DFT results

CuSc2Al3O8 (space group P1) by r²SCAN (remark: doubtful: it includes the strain energy of another functional's geometry) → heat of formation -3.11 eV/atom
VW3CN3 (space group P3m1) by PET-MAD-S 1.6 (machine-learned potential) (remark: without LO-TO splitting) → highest optical phonon frequency at Γ 656 cm⁻¹
Ba2TaSnO6 (space group P4/mmm) by PBEsol → heat of formation -2.62 eV/atom
YLuO3 (space group P63/mmc) by PBE → cell volume per atom 14.8 Å3/atom
Cr3S4, two-dimensional (2D) nanosheet by LDA → calculated VBM–CBM gap 0.00 eV
A15 Mo3Al, +2.4% equibiaxial strain in (001), other strain components zero by PBEsol → density of states N(E) averaged over approximately E_F ± 0.2 eV 0.475 states/eV per atom, strain energy 28.61 meV/atom, mean in-plane stress σ_∥ (positive = tensile) 12.31 GPa
SrLiSn (space group P6_3/mmc) by PBEsol → heat of formation -0.58 eV/atom
anhydrite II (calcium sulfate), ε_[100] = +0.8%, uniaxial by r²SCAN → CBM effective mass 0.52 mₑ
Ni4Pd (space group Immm) by PBE → density of states N(E) averaged over approximately E_F ± 0.2 eV 1.692 states/eV per atom, electron spin polarization in an energy window around E_F -79.96 %, max. atomic spin moment m_s 0.697 Bohr magnetons
zinc chloride (ZnCl2), two-dimensional (2D) nanosheet by AM05 → mean 2D Young's modulus 35.25 N/m
B3V3N8 (space group P-6), uniaxially strained by -4.5% along [1-100], zero transverse strain by r²SCAN → average nearest-neighbour interatomic distance 1.606 angstrom, shortest V–X distance (X in the first shell) 1.725 angstrom, maximum first-shell V–neighbour separation r_max 1.831 angstrom
lutetia (Lu2O3) (space group P-3m1), in the La2O3 lattice by PBEsol → stiffness matrix element C11 91.61 GPa, stiffness matrix element C12 13.32 GPa, stiffness matrix element C13 10.57 GPa, stiffness matrix element C33 95.15 GPa, stiffness matrix element C44 6.33 GPa
ZrVMn (space group Imma) by PBE → cell volume per atom 15.4 Å3/atom
LaRh3Ga2 (space group P6/mmm), (0001) biaxial strain, ε = +2% by PBEsol (remark: doubtful) → strain energy 7.810 meV/atom
Hf4CdAlC2 (space group P-6m2) by PBE → cell volume per atom 17.3 Å3/atom
Bi2RuFeO6 (space group R3), (0001) biaxial strain, ε = -1% by MACE-MPA-0 (machine-learned potential) → cell volume per atom 12.9 Å3/atom
PtSnSe (space group P2_13) by PBE → a 6.366 angstrom, density 10.11 g/cm³, average nearest-neighbour interatomic distance 2.636 angstrom
titanium orthosilicate (TiSiO4) (space group Cmmm) by PBEsol → CBM effective mass 0.82 mₑ
CoNiV4O12 (space group C2) by PBE+U → a 10.13 angstrom, unit cell dimension b 9.067 angstrom, unit cell dimension c 5.874 angstrom, cell angle beta (conventional cell) 111.1 degrees
BC2N (space group P2221), +2% uniaxial strain along [001] by PBEsol → strain energy 5.869 meV/atom, uniaxial stress (+ tensile, − compressive) 16.54 GPa
GeCO4 (space group Cc) by PBE → cell volume per atom 12.6 Å3/atom
tantalum diselenide (TaSe2) (space group R-3m) by rev-vdW-DF2 (remark: doubtful: it includes the strain energy of another functional's geometry) → heat of formation -0.79 eV/atom
Cs4InNbBr12 (space group R-3m) by optB88-vdW → cell volume per atom 35.4 Å3/atom
Ga3AlPAs3 (space group Amm2), ε_[010] = -1.6%, uniaxial by LDA → cell volume per atom 21.4 Å3/atom